DFT results

1. HfAsP(100) slab (P4/nmm, #129), 7.2 Å thin film: r²SCAN computed band gap 0.0 eV